{"formula": "B1 YTe", "xc": "DFT (LDA)", "stiffness matrix element C44 [GPa]": 9.53}